Compound	Space group	System	Method	Remark	Result
AlCuLaSi2	No. 119	-	hybrid DFT (HSE06)	-	density of states within about 0.2 eV of the Fermi energy 0.339 states/eV per atom
Ca2MgRh2(100)	No. 127	thickness t = 6.9 Å	DFT (r2SCAN)	-	density of states within about 0.2 eV of the Fermi energy 0.410 states/eV per atom
Al3Ir2PdZr3(10-10)	No. 189	thickness t = 6.2 Å	HISS	-	density of states within about 0.2 eV of the Fermi energy 0.684 states/eV per atom
Pt2AuAg8	C2/m	(001) surface, 12.2 Å film	DFT (r2SCAN)	-	density of states within about 0.2 eV of the Fermi energy 0.302 states/eV per atom
C2MoTaV(11-20)	No. 160	thickness t = 9.1 Å	HISS+SOC	-	density of states within about 0.2 eV of the Fermi energy 0.369 states/eV per atom
rock salt PuSb(001)	-	thickness t = 6.1 Å	DFT (r2SCAN)	-	density of states within about 0.2 eV of the Fermi energy 0.276 states/eV per atom; DOS spin polarization near E_F 91.77 %; largest on-site spin moment 5.087 μ_B
Mo3Nb2Ti(010)	No. 35	thickness t = 11.3 Å	DFT (r2SCAN)	-	density of states within about 0.2 eV of the Fermi energy 1.067 states/eV per atom
AuIn2Pd(10-10)	No. 164	thickness t = 3.6 Å	BEEF-vdW	doubtful	density of states within about 0.2 eV of the Fermi energy 0.545 states/eV per atom